Simulation summary

formula, case, theory, remark, result
(0001)-oriented α-Al2O3 with a hydroxylated surface (15.3 bridging OH sites/nm²), "band of the skeletal bend at C bonded to three C (2 modes per cell) at the reacting site after the step O-H* + Hf(MeCp)2Me(OMe) → O-Hf(MeCp)2(OMe)* + CH4, 1.4 nm² surface cell", PBEsol, "not checked against measurements; the product may have lower forms; rough, from few k-points", "infrared intensity (per cell, summed over both in-plane directions) 84 km/mol"
Q³ α-cristobalite SiO2(101) surface (4.9 SiOH nm⁻²), "band of the C-H stretch of CH bonded to two C and Hf (5 modes per cell) at the reacting site after the step O-Hf(C5H5)(NMe2)2* → O-HfH(C5H5)(NMe2)* + MeN=CH2 (earlier: HfCp(NMe2)3 binds at O-H and loses NMe2 as HNMe2), 1.6 nm² surface cell", rev-vdW-DF2, not checked against measurements; the product may have lower forms, "infrared intensity (per cell, field normal to the surface) 2.1 km/mol"
clean Si(001)-(2×1) surface, "band of the symmetric Si-Cl stretch of Cl bonded to Si (mixed with the Si-Si stretch of SiH bonded to two Cl and Si; one mode per cell) at the reacting site after the step SiH2Cl2(g) → SiHCl2* + H* (at the two atoms of one dimer (bare Si and bare Si)), 2.4 nm² surface cell", PBEsol, not checked against measurements; the product may have lower forms, "infrared intensity (per cell, field normal to the surface) 25 km/mol"
β-Si3N4(0001) with NH2 and NH coverages of 6.0 and 6.0 nm⁻², "band of the scissor of NH2 bonded to Si (3 modes per cell) at the reacting site after the step N-H* + SiMe3(NMe2) → N-SiMe2(NMe2)* + CH4, 1.5 nm² surface cell", r2SCAN+rVV10, not checked against measurements; the product may have lower forms, "infrared intensity (per cell, field normal to the surface) 61 km/mol"
"hydroxylated monoclinic HfO2(-111), with 2.3 terminal OH and 2.3 bridging OH per nm²", "band of the bend of OH bonded to two Hf (the highest in wavenumber of 3 such; one mode per cell) at the reacting site after the step OH* + EtSH → SEt* + H2O, 1.3 nm² cell", rev-vdW-DF2, not checked against measurements; the product may have lower forms, "infrared intensity (per cell, field normal to the surface) 1.0 km/mol"